MgGaAlF$_6$ (P312, No. 149) by r2SCAN => gap slope with pressure -58.7 meV/GPa, calculated gap slope with log volume 2.38 eV, calculated least direct gap slope with log volume 2.17 eV, hydrostatic bulk modulus 40.4 GPa
sanguite (potassium trichlorocuprate(II)) by r2SCAN+rVV10 => gap slope with pressure -14.1 meV/GPa, calculated gap slope with log volume 0.28 eV, calculated least direct gap slope with log volume 0.17 eV, log moment slope with log volume 0.05, hydrostatic bulk modulus 19.9 GPa
triclinic (NH$_4$)$_2$Mo$_4$O$_{13}$ by r2SCAN+rVV10 => gap slope with pressure -8.5 meV/GPa, calculated gap slope with log volume 0.29 eV, calculated least direct gap slope with log volume 0.25 eV, hydrostatic bulk modulus 33.6 GPa
CuC$_6$O$_6$S$_2$F$_4$·6H$_2$O (P-1, No. 2) by r2SCAN+rVV10 => gap slope with pressure 18.3 meV/GPa, calculated gap slope with log volume -0.23 eV, calculated least direct gap slope with log volume -0.19 eV, hydrostatic bulk modulus 12.6 GPa
CuBe$_2$GaS$_4$ (I-42m, No. 121) by r2SCAN => gap slope with pressure 1.1 meV/GPa, calculated gap slope with log volume -0.10 eV, hydrostatic bulk modulus 92.4 GPa
Sr$_6$Sc$_2$Al$_4$O$_{15}$ (C2, No. 5) by r2SCAN => gap slope with pressure 36.1 meV/GPa, calculated gap slope with log volume -4.19 eV, calculated least direct gap slope with log volume -4.43 eV, hydrostatic bulk modulus 116 GPa
Sr$_4$V$_2$O$_9$ (P-3c1, No. 165) by r2SCAN => gap slope with pressure 28.1 meV/GPa, calculated gap slope with log volume -2.76 eV, calculated least direct gap slope with log volume -2.28 eV, hydrostatic bulk modulus 98.2 GPa
Ca$_3$SnTe$_4$ (Cmmm, No. 65) by r2SCAN+rVV10 => gap slope with pressure -94.3 meV/GPa, calculated gap slope with log volume 4.02 eV, calculated least direct gap slope with log volume 0.02 eV, hydrostatic bulk modulus 42.6 GPa
FeIn3Ti2O10 (P21) by r2SCAN+U => gap slope with pressure 15.7 meV/GPa, calculated gap slope with log volume -2.98 eV, calculated least direct gap slope with log volume -2.93 eV, log moment slope with log volume 0.03, hydrostatic bulk modulus 190 GPa
La5InSe8 (I-4) by r2SCAN+rVV10 => gap slope with pressure -69.8 meV/GPa, calculated gap slope with log volume 4.35 eV, calculated least direct gap slope with log volume 3.17 eV, hydrostatic bulk modulus 62.3 GPa
Sn$_2$GeSe$_3$ (P3m1, No. 156) by r2SCAN+rVV10 => gap slope with pressure -71.3 meV/GPa, calculated gap slope with log volume 2.44 eV, calculated least direct gap slope with log volume 2.58 eV, hydrostatic bulk modulus 34.2 GPa
ordered W$_{0.5}$Mo$_{0.5}$TeSe (P3m1, No. 156) by r2SCAN+rVV10 => gap slope with pressure 51.8 meV/GPa, calculated gap slope with log volume -1.91 eV, calculated least direct gap slope with log volume -1.91 eV, hydrostatic bulk modulus 36.8 GPa
MnAlSiO5 (Pnnm) by r2SCAN+U => gap slope with pressure -27.4 meV/GPa, calculated gap slope with log volume 3.61 eV, calculated least direct gap slope with log volume 3.27 eV, log moment slope with log volume 0.10, hydrostatic bulk modulus 132 GPa
C10H15NO2S (P21) by r2SCAN+rVV10 => gap slope with pressure -115 meV/GPa, calculated gap slope with log volume 1.27 eV, calculated least direct gap slope with log volume 1.08 eV, hydrostatic bulk modulus 11.1 GPa
LiNiO$_2$ (lithium nickelate) (C2/m, No. 12) by r2SCAN+U => gap slope with pressure -2.2 meV/GPa, calculated gap slope with log volume 0.29 eV, calculated least direct gap slope with log volume -0.62 eV, log moment slope with log volume 0.62, hydrostatic bulk modulus 132 GPa
Cs$_5$FeO$_4$ (P2$_1$/c, No. 14) by r2SCAN+U+rVV10 => gap slope with pressure 211 meV/GPa, calculated gap slope with log volume -5.80 eV, calculated least direct gap slope with log volume -6.14 eV, log moment slope with log volume 0.01, hydrostatic bulk modulus 27.5 GPa
C$_6$H$_4$CdN$_4$S$_2$ (P2$_1$/m, No. 11) by r2SCAN+rVV10 => gap slope with pressure -57.8 meV/GPa, calculated gap slope with log volume 0.68 eV, calculated least direct gap slope with log volume 0.36 eV, hydrostatic bulk modulus 11.8 GPa
ordered AuSe$_{0.5}$S$_{0.5}$ (Cm, No. 8) by r2SCAN+rVV10 => gap slope with pressure -162 meV/GPa, calculated gap slope with log volume 4.50 eV, calculated least direct gap slope with log volume 4.30 eV, hydrostatic bulk modulus 27.8 GPa
La$_2$MgCrO$_6$ (C2/m, No. 12) by r2SCAN+U => gap slope with pressure -4.0 meV/GPa, calculated gap slope with log volume 0.66 eV, calculated least direct gap slope with log volume 0.66 eV, log moment slope with log volume 0.32, hydrostatic bulk modulus 165 GPa
V$_2$OF$_4$ (C2/c, No. 15) by r2SCAN+U => gap slope with pressure 3.1 meV/GPa, calculated gap slope with log volume -0.25 eV, calculated least direct gap slope with log volume -0.28 eV, log moment slope with log volume 0.17, hydrostatic bulk modulus 80.7 GPa
BiMg$_2$O$_2$(AsO$_4$) (Cmcm, No. 63) by r2SCAN => gap slope with pressure 19.5 meV/GPa, calculated gap slope with log volume -1.68 eV, calculated least direct gap slope with log volume -1.68 eV, hydrostatic bulk modulus 86.5 GPa
NH$_4$V$_3$O$_7$ (P-1, No. 2) by r2SCAN+U+rVV10 => gap slope with pressure -22.2 meV/GPa, calculated gap slope with log volume 1.52 eV, calculated least direct gap slope with log volume 1.50 eV, log moment slope with log volume 0.02, hydrostatic bulk modulus 68.4 GPa
β-hafnium oxyphosphate by r2SCAN => gap slope with pressure 25.6 meV/GPa, calculated gap slope with log volume -4.26 eV, calculated least direct gap slope with log volume -4.55 eV, hydrostatic bulk modulus 167 GPa
CuRhSnS4 (Imma) by r2SCAN => gap slope with pressure 4.5 meV/GPa, calculated gap slope with log volume -0.44 eV, calculated least direct gap slope with log volume -1.39 eV, hydrostatic bulk modulus 95.9 GPa